Within scalar-relativistic Hartree-Fock, an isolated neutral Y–Tl atom pair (lowest potential curve found, separated-atom asymptote set to zero) (remark: not checked against measurements) is found to have an interaction energy (0.35 Å apart) of 10682.3 eV, an interaction energy (0.4 Å apart) of 7366.9 eV, an interaction energy (0.45 Å apart) of 5164.7 eV, an interaction energy (0.5 Å apart) of 3683.5 eV, an interaction energy (0.6 Å apart) of 2019.7 eV and an interaction energy (0.7 Å apart) of 1190.4 eV.
Within DD-PBE0, chlorine interstitial (Cl_i) in a-In-Ga-Zn-O with In:Ga:Zn = 4:2:3 (at a site where it rests at charge -1 as a chloride ion, with Cl bonded to Zn at 2.56 Å, In at 2.60 Å, Zn at 2.82 Å, In at 2.98 Å, Fermi level at the conduction band minimum, against ½Cl2) (remark: a learned potential made the glass; not checked against measurements; one site in one model; includes a lasting rearrangement of the glass) is found to have a formation energy (charge -1) of -0.62 eV.
The removal of one surface atom as H2O(g) on initially clean amorphous InGaZnO4 with 6.9 adsorbed H atoms per nm² (surface area of 1.16 nm² per cell) was studied in HSE06//r2SCAN+rVV10 (remark: not checked against measurements; a rebuilt layer, which a real surface needn't reach; an upper bound; one patch of a glass that a learned potential made), where its removal energy (at the easiest site found, with any ligands taken from the surface) equals 0.77 eV.
Within ωB97X-D3(BJ), gaseous OsF3⁺ (triplet, cation of: osmium trifluoride) is found to have a zero-point energy of 0.185 eV.
P42/mnm SnO2 with [Se_O] = 1.1×10²¹ cm⁻³ (2.08% of O sites) (periodic array of neutral dopants, at the undoped r2SCAN lattice, site symmetry m, no spin-orbit coupling) was studied in TASK on r2SCAN geometries (remark: not checked against measurements; another form is close in energy, and other methods may prefer it), where its band velocity relative to the undoped band's (corrected for the array's band folding, conduction band, at the level that one electron per dopant would reach) equals 1, its spectral weight kept by the unfolded band (conduction band, at the level that one electron per dopant would reach) equals 95 %, its share of the band on Se (conduction band, at the level that one electron per dopant would reach) equals 2.0 % and its share of the band on the replaced atom before doping (conduction band, at the level that one electron per dopant would reach) equals 0.9 %.
monoclinic ZrO2, space group P21/c, doped with scandium (6.25% of cation sites) and containing 1.56% compensating oxygen vacancies (in-plane lattice fixed to the polar phase's (001) plane at +2% biaxial strain, most stable orientation of this phase, one Zr30Sc2O63 special quasirandom structure) was studied in HSE06 on r2SCAN+rVV10 geometries (remark: not checked against measurements), where its energy relative to the polar Pca21 film equals -99.0 meV per formula unit.
Within DFT (PBEsol), Be migration by the interstitial mechanism in β-Si3N4 (P63/m) (path: the lowest for long-range travel along one line, charge +2) (remark: a rival form or path lies close; not checked against measurements) is found to have a migration volume (positive if pressure raises the barrier) of -3.6 Å³, a slope of the migration barrier with tensile biaxial strain in the (001) plane of 55 meV/%, a slope of the migration barrier with tensile strain under uniaxial stress along [100] (minimum over orientations) of -27 meV/% and a slope of the migration barrier with tensile strain under uniaxial stress along [100] (maximum over orientations) of 76 meV/%.
An In atom (neighbours O at 2.11, 2.11, 2.12, 2.20 and 2.24 Å; nearest metal Zn at 3.10 Å; 8.13 Å from the defect) at an O vacancy (charge +1; the missing O was bonded to 1 In and 2 Zn; nearest metals In at 2.0 Å, Zn at 2.5 Å, Zn at 2.9 Å, Zn at 2.9 Å and Zn at 3.0 Å) in non-crystalline In–Ga–Zn oxide with [In]:[Ga]:[Zn] = 1:3:6 was studied in LAK on r2SCAN geometries (remark: a learned potential made the glass; it may ionize in a larger cell; this form is never the stable one in HSE06), where its net s spin on the atom (in its PAW sphere) equals 0.001 electrons, its net p spin on the atom (in its PAW sphere) equals 0.000 electrons and its net d spin on the atom (in its PAW sphere) equals 0.000 electrons.
Within a collision-limit estimate on PBE0-D3(BJ), the gas-phase reaction Ta(iBu)F4 → TaF4 + iBu (remark: not checked against measurements) is found to have a log10 of an upper bound on the high-pressure rate constant in s⁻¹ (200 °C) of -10.3, a log10 of an upper bound on the high-pressure rate constant in s⁻¹ (300 °C) of -5.0 and a log10 of an upper bound on the high-pressure rate constant in s⁻¹ (400 °C) of -1.3.
A defect pair of La replacing Hf and a missing O atom in baddeleyite-type hafnium(IV) oxide (charge +2, spin 1/2, on the O site with 3 Hf at a mean 2.08 Å, about C1 symmetry, nucleus: Hf with 7 O at 2.03 to 2.59 Å, 2.59 Å from the atom with the most spin) was studied in r2SCAN on HSE06 geometries, where its net spin on the atom (in its Voronoi cell) equals -0.003 electrons.
The etch step *ReBr + *Br → ReBr2(g) (the Re is an adatom, and takes Br from the terrace) on Re(0001) at a terrace loading of 1.0 Br/nm² (surface area of 1.05 nm² per cell) was studied in r2SCAN+rVV10, where its zero-point correction to the activation barrier equals -0.01 eV.
W at an interstitial site in zinc-blende SiGe (ordered compound, not a random alloy, M_tot(q = +1) = 1 μB, M_tot(q = 0) = 0 μB) was studied in HISS (remark: this method missed its lab check), where its transition level above valence band (+1/0) equals 0.49 eV and its transition level below conduction band (+1/0) equals 0.86 eV.
an isolated neutral Ca–Tl atom pair (collision treated classically, repulsive wall only, lowest state found, as a function of relative translational energy) was studied in scalar-relativistic ωB97M-V (remark: not checked against measurements), where its momentum-transfer cross section (at 100 eV) equals 4.90 Å², its momentum-transfer cross section (at 300 eV) equals 2.95 Å², its momentum-transfer cross section (at 1000 eV) equals 1.59 Å² and its momentum-transfer cross section (at 3000 eV) equals 0.832 Å².
Within CCSD(T)//ωB97X-D3(BJ), electron-impact ion-pair formation from gas-phase RuO2I2 giving I⁺ and RuO2I⁻ (remark: not checked against measurements; some of this molecule's thresholds have a large triples correction; includes a large, rough spin-orbit shift) is found to have a thermochemical threshold energy at 0 K of 8.42 eV.
Within HSE06 ΔSCF, a Y atom (bonded to 6 O at 2.17 to 2.42 Å; 5.1 Å into the amorphous Y2O3 from the interface) in a stack of amorphous Y2O3 on an amorphous SiO2 substrate (remark: atoms' shifts narrowly missed their lab check; one small model of the interface) is found to have a core-level Y 3d binding-energy shift (relative to the mean line inside the amorphous Y2O3) of 0.02 eV.
the gas-phase reaction MoO2(tBu-amd)2 → MoO(tBu-amd)2 + O (tBu-amd: N,N'-di-tert-butylacetamidinato) was studied in PBE0-D3(BJ), where its Mo-O distance to the leaving ligand in the reactant equals 1.684 Å, its total Wiberg-Mayer bond order to the leaving ligand equals 1.80, its relaxed force constant of the bond that breaks equals 775 N/m, its Bader charge on the leaving ligand in the reactant equals -0.85 e and its electronic dissociation energy to unrelaxed fragments equals 653 kJ/mol.
Within collision theory for hard spheres 5 Å across, the gas-phase protolysis Cu(Me-amd) + HI → CuI + HMe-amd (HMe-amd: N,N'-dimethylacetamidine, Me-amd: N,N'-dimethylacetamidinate) (remark: not checked against measurements; no saddle was found, and the real rate may be far lower; the pair may be trapped as a complex) is found to have a log10 of an upper bound on the rate constant in cm³ molecule⁻¹ s⁻¹ (100 °C, high-pressure limit) of -9.6, a log10 of an upper bound on the rate constant in cm³ molecule⁻¹ s⁻¹ (200 °C, high-pressure limit) of -9.5, a log10 of an upper bound on the rate constant in cm³ molecule⁻¹ s⁻¹ (300 °C, high-pressure limit) of -9.5 and a log10 of an upper bound on the rate constant in cm³ molecule⁻¹ s⁻¹ (400 °C, high-pressure limit) of -9.4.
Within HSE06 (relaxed in HSE06), hydrogen interstitial (H_i) in a-In-Ga-Zn-O with In:Ga:Zn = 2:1:3 (sample mean, E_F at the conduction-band edge, referenced to ½H2) (remark: a learned potential made the glass; not checked against measurements) is found to have a formation energy at the most stable site (charge +1) of -1.24 eV and a formation energy at the most stable site (charge -1, counting only the hydride at -1) of 0.67 eV.
bilayer 3R-MoSe2 with stacking sequence AbA-BcB from bottom to top (under 8 GPa of vertical compressive stress, atomic planes lettered upward, capitals mark anions) was studied in HSE06 on r2SCAN+rVV10 geometries (remark: not checked against measurements), where its splitting of the top two valence bands at K equals 151 meV and its mean electrostatic potential at the upper layer's atoms minus the lower's equals -121.6 mV.
adsorbed Al atom (Al_ad) on free-standing monolayer 1T-ZrS2 was studied in rev-vdW-DF2 (remark: depends on the cell's size; not checked against measurements), where its binding energy of the free neutral atom to the sheet (positive if bound) equals 2.82 eV.
Sb-doped wurtzite GaN with Sb on 16.7% of cation sites (relaxed lattice parameters and positions (zero stress), one Ga40Sb8N48 SQS, no configurational averaging) was studied in r2SCAN meta-GGA (remark: not checked against measurements; the gap is narrow, which makes responses unsure), where its longitudinal sound speed along c at open circuit equals 6.96 km/s.
Within transition-state theory on r2SCAN+rVV10, tricarbonyl(cycloheptatriene)molybdenum adsorbed on a full inhibitor layer of acetylacetone (enol) (bound by Hacac + OH* → C5H7O2* + H2O; 3.6 per nm²) on OH-terminated amorphous Al2O3 (7.2 OH nm⁻²) (A = 1.11 nm² per cell) (remark: not checked against measurements; one patch of a glass that a learned potential made; the slab has a lower form; with estimated vibrations) is found to have a Arrhenius activation energy of molecular desorption (250 °C) of 0.58 eV, a log10 of the prefactor of molecular desorption in s⁻¹ (250 °C) of 17.9, a log10 of the rate constant of molecular desorption in s⁻¹ (150 °C) of 11.0 and a log10 of the rate constant of molecular desorption in s⁻¹ (250 °C) of 12.4.
Within r2SCAN ΔSCF on r2SCAN+rVV10 geometries, a surface Mo atom (bonded to 10 Mo, and to O and Cu of the adsorbate; 0.1 Å above the adsorbate-free surface's top heavy atom) beside the adsorbed product of the step Cu(acac)2 → Cu(acac)* + acac* on bare Mo(110) surface (at a coverage of 0.89/nm²) (remark: its lab check passed, but had no case like this; the product may have lower forms) is found to have a core-level Mo 3d5/2 binding energy (from the Fermi level, calibrated to one measured line) of 227.97 eV, a core-level Mo 3d5/2 binding-energy shift (relative to the substrate's own line) of 0.08 eV, an initial-state part of the Mo 3d5/2 shift (relative to the substrate's own line) of 0.20 eV and a final-state (screening) part of the Mo 3d5/2 shift (relative to the substrate's own line) of -0.12 eV.
Acetylacetone (enol) adsorbed on pristine Ru(0001) (A = 1.01 nm² per cell) was studied in transition-state theory on optB88-vdW//r2SCAN+rVV10 (remark: not checked against measurements), where its Arrhenius activation energy of molecular desorption (250 °C) equals 1.55 eV, its log10 of the rate constant of molecular desorption in s⁻¹ (150 °C) equals 1.5, its log10 of the rate constant of molecular desorption in s⁻¹ (250 °C) equals 5.1, its log10 of the rate constant of molecular desorption in s⁻¹ (350 °C) equals 7.5 and its log10 of the rate constant of molecular desorption in s⁻¹ (450 °C) equals 9.2.
gaseous Ni(EtCp)2 (name: bis(ethylcyclopentadienyl)nickel) was studied in ωB97X-D3(BJ), where its Hirshfeld charge on the Ni atom equals 0.22 e, its Hirshfeld charge on each ethylcyclopentadienyl ligand equals -0.11 e, its Hirshfeld spin population on the Ni atom equals 1.33 and its Hirshfeld spin population on each ethylcyclopentadienyl ligand equals 0.34.
The initial uptake of tetrakis(ethylmethylamido)hafnium after the inhibitor acetic acid (100 Pa; a layer with a one-molecule gap in each cell wherever it stays) on clean (110) surface of tungsten in comparison with amorphous SiO2 bearing 4.1 OH per square nanometer (under 10 Pa of precursor) was studied in transition-state theory on optB88-vdW//r2SCAN+rVV10 (no better than guessing on published processes) (remark: r2SCAN+rVV10 missed its lab check on sticking probabilities; first steps on ideal surfaces, not a film's selectivity; one patch of a glass that a learned potential made; the slab has a lower form; this approach missed its lab check on selectivity; uptake on SiO2 is rough; uptake on W(110) is rough), where its log10 of the uptake rate on W(110) over that on SiO2 (150 °C) equals -25.4.
Within r2SCAN-D4/SMD//B3LYP-D4, Si–Si bond oxidation by H2O2 in water (Si(SiH3)(SnH3)(OH)-SiH3 cluster model of SiGeSn) (3 additional explicit water molecules, 1 M etchant, single-step oxidation) (remark: this method missed its lab check) is found to have a Gibbs energy of the reactant complex relative to the separated reactants (25 °C) of 17.2 kJ/mol, a Gibbs energy of the transition state relative to the separated reactants (2 Si-O bonds form, Si-Si breaks, O-O breaks and 4 H transfers, 25 °C) of 77.4 kJ/mol and a Gibbs energy of the product complex relative to the separated reactants (25 °C) of -489.5 kJ/mol.
Mg replacing Ti in rutile titanium(IV) oxide (charge -1, spin 1/2, about Cs symmetry, nucleus: Mg with 6 O at 2.03 to 2.08 Å, part of the defect, 2.08 Å from the atom with the most spin) was studied in PBEsol on HSE06 geometries (remark: this charge is never the stable one), where its quadrupole coupling eQVzz/h of ²⁵Mg equals 2.14 MHz and its net spin on the atom (in its Voronoi cell) equals -0.002 electrons.
Within LAK + Landauer transport, the asymmetric 61.9° grain boundary (1 -5 5)/(-7 -1 1) (Σ17) in fluorite AuAl2 (remark: the same calculation in r2SCAN missed its lab check on pure metals' clean boundaries) is found to have a specific resistance of 1.30 fΩ m², a mean electron reflection probability (incident from the (1 -5 5) grain) of 48.5 %, a mean electron reflection probability (incident from the (-7 -1 1) grain) of 49.2 % and a Landauer conductance per area of 0.3748 ×10¹⁵ S/m².
Within HSE06-D3(BJ)//r2SCAN+rVV10, the reaction AlBr2* + F* + SiBr4(g) → AlBr3* + SiFBr3(g) at a top Al atom (originally bonded to 5 F) on α-AlF3(01-12) at its fivefold-coordinated site (surface area of 1.92 nm² per cell) (remark: not checked against measurements; a state may be metastable) is found to have a reaction energy of the ligand's uptake of 1.09 eV.
low-k OSG hydrolysis in water with H3PO4 assisting (cluster Si(OSiH3)(CH3)2-OSiH3, Si-O bond broken) (extra explicit H2O: 3, etchant: 1 mol/L, pathway: direct, no adduct) was studied in B3LYP-D4/C-PCM (remark: this method missed its lab check), where its Gibbs energy rise at 25 °C (between the two points that set ωB97M-V's barrier) equals 103.6 kJ/mol.
gaseous Se(OH)(OEt) (name: ethoxo(hydroxo)selenium) was studied in binary-encounter-Bethe (BEB) theory on Hartree-Fock orbitals with an ωB97M-V threshold (remark: not checked against measurements), where its electron-impact ionization rate coefficient (Maxwellian electrons, kT = 2 eV) equals 3.6e-16 m³/s, its electron-impact ionization rate coefficient (Maxwellian electrons, kT = 3 eV) equals 2.5e-15 m³/s, its electron-impact ionization rate coefficient (Maxwellian electrons, kT = 5 eV) equals 1.5e-14 m³/s and its electron-impact ionization rate coefficient (Maxwellian electrons, kT = 10 eV) equals 7.9e-14 m³/s.